Simulation summary

Crystal & Case & Method & Remark & Result \\
\hline
anatase TiO2 with 2 Zr for Ti in 8 formula units & one quasi-random cell, stress-free, space group P-1, the ideal anatase cell's axes a ≤ b, single domain at 0 K and fixed strain & r2SCAN+rVV10 with PBEsol's Born charges and ε∞ & this method missed its lab check & dielectric constant along a between fields of ±1 MV/cm 92.2; induced dipole moment per unit volume along a at 1 MV/cm 8.07 μC/cm²; stored energy density ∫E dP from 0 to 1 MV/cm along a 3.91 J/cm³ \\
perovskite SrTiO3 with 4 Ca for Sr in 8 formula units & one quasi-random cell, (110) film at 0% biaxial strain, space group Pm, pseudocubic axes a ≤ b, single domain at 0 K and fixed strain & LDA & the same calculation in r2SCAN+rVV10 missed its lab check; the perovskite cell's tilts and polarity may come from its cation order; for one orientation of the dopants; the cell is polar, so this may be a frozen ferroelectric's response; omits the quantum motion that keeps real SrTiO3 non-polar & large-signal ε$_r$ (E ⊥ film plane, ±1 MV/cm) 127; polarisation response to a 1 MV/cm field normal to the film, in the less polarisable sense 9.84 μC/cm²; ESD (1 MV/cm, field normal to film, stiffer sense) 4.03 J/cm³ \\
anatase TiO2 with 1 Ga for Ti and 1 V for Ti in 8 formula units & lowest arrangement found, stress-free, space group P-42m, the ideal anatase cell's axes a ≤ b, single domain at 0 K and fixed strain & LDA & the same calculation in r2SCAN+rVV10 missed its lab check & large-signal ε$_r$ (E ∥ b, ±1 MV/cm) 50.0; change in polarization along b on applying 1 MV/cm 4.33 μC/cm²; stored energy density ∫E dP from 0 to 1 MV/cm along b 2.16 J/cm³ \\
perovskite SrTiO3 with 1 Na for Sr and 1 F for O in 4 formula units & lowest arrangement found, stress-free, space group Cm, pseudocubic axes a ≤ b ≤ c, single domain at 0 K and fixed strain & LDA & the same calculation in r2SCAN+rVV10 missed its lab check; the cell is polar, so this may be a frozen ferroelectric's response; omits the quantum motion that keeps real SrTiO3 non-polar & large-signal ε$_r$ (E ∥ b, ±1 MV/cm) 103; change in polarization along b on applying 1 MV/cm 9.00 μC/cm²; stored energy density ∫E dP from 0 to 1 MV/cm along b 3.76 J/cm³ \\